Within r²SCAN, Zr2N2O (space group P21/m) (started as P-1) is found to have an E − E(P21/m) of 0.00 meV/atom.
1T-MoTe2 (space group P-3m1) was studied in LDA (VWN) (remark: doubtful: it includes the strain energy of another functional's geometry), where its E − E(P21/m) equals 160.1 meV/atom.
NbW (space group R-3m) was studied in RPBE (remark: doubtful: it includes the strain energy of another functional's geometry), where its E − E(P21/m) equals 455.9 meV/atom.
α-MoO3 (space group Pnma) was studied in PET-MAD-S 1.6 (machine-learned potential) (remark: doubtful: it includes the strain energy of another functional's geometry), where its E − E(P21/m) equals 1.14 meV/atom.
Within SCAN, B2 NiTi (space group Pm-3m) (remark: doubtful: it includes the strain energy of another functional's geometry) is found to have an E − E(P21/m) of 81.24 meV/atom.
Within SCAN, BaSb2 (space group C2/m) (remark: doubtful: it includes the strain energy of another functional's geometry) is found to have an E − E(P21/m) of 33.91 meV/atom.
B2 WMo (space group Pm-3m) was studied in EAM (force field), where its E − E(P21/m) equals 12.05 meV/atom.
MoAg (space group R-3m) was studied in GGA-PBE (remark: doubtful: it includes the strain energy of another functional's geometry), where its E − E(P21/m) equals 113.5 meV/atom.
Within MACE-MPA-0 (machine-learned potential), BiSb (space group F-43m) is found to have an E − E(P21/m) of 219.7 meV/atom.